BEEF-vdW run on Na3HgF6 (space group R3, No. 146) finished: cell volume per atom = 15.5 Å³/atom